orthorhombic Ca₈MgNiPtCd [Imm2]; r2SCAN; cell volume per atom: 30.2 Å^3/atom